First-principles data

## Zr2BeBN (R3m)
DFT (r2SCAN) results
line resistivity at 8 nm linewidth and 300 K (square cross-section, r2SCAN): 39.9 μΩ·cm

## Li2Ni6RhH9 (P-31m)
DFT (r2SCAN) results
line resistivity at 8 nm linewidth and 300 K (square cross-section, r2SCAN): 27.4 μΩ·cm

## Ni7Be4Zn2Si (P4/mmm)
DFT (r2SCAN) results
line resistivity at 8 nm linewidth and 300 K (square cross-section, r2SCAN): 22.5 μΩ·cm

## ScPtAl (Cmcm)
DFT (r2SCAN) results
line resistivity at 8 nm linewidth and 300 K (square cross-section, r2SCAN): 39.1 μΩ·cm

## DyAs (Fm-3m)
DFT (r2SCAN) results
line resistivity at 8 nm linewidth and 300 K (square cross-section, r2SCAN): 106.6 μΩ·cm

## Ti4GeB4N (P63/mmc)
DFT (r2SCAN) results
line resistivity at 8 nm linewidth and 300 K (square cross-section, r2SCAN): 80.5 μΩ·cm